Simulation summary

defect complex of an oxygen vacancy and an added chlorine atom near the a-SiO<sub>2</sub>/a-InGaZnO<sub>4</sub> heterointerface, 0.3 Å into the amorphous SiO2 from interface 1 by DFT-r2SCAN (remark: one site in one model; a nearby site is lower; a lower state of another sort isn't counted; not checked against measurements) -> E<sub>reaction</sub> (passivation, Cl<sub>2</sub> reservoir) at E<sub>F</sub> = E<sub>midgap</sub> of amorphous InGaZnO<sub>4</sub>, negative for exothermic -1.23 eV, reaction energy of passivation by HCl with release of 1/2 H<sub>2</sub>, Fermi level at midgap of amorphous InGaZnO<sub>4</sub> (negative = exothermic) -0.27 eV
complex of one oxygen vacancy and one added chlorine atom near the boundary between an amorphous Al<sub>2</sub>O<sub>3</sub> film and bixbyite-phase In<sub>2</sub>O<sub>3</sub>(001), 0.0 Å into the bixbyite In2O3 from interface 1 by DFT-r2SCAN (remark: one site in one model; includes a wider rearrangement of the stack; not checked against measurements) -> passivation energy E<sub>pass</sub> relative to Cl<sub>2</sub> molecules at E<sub>F</sub> = E<sub>VBM</sub> + E<sub>g</sub>/2 of bixbyite In<sub>2</sub>O<sub>3</sub> (< 0 if exothermic) -2.86 eV, passivation reaction energy (negative if exothermic) from HCl, releasing 1/2 H2 (Fermi level at mid-gap of bixbyite In2O3) -1.89 eV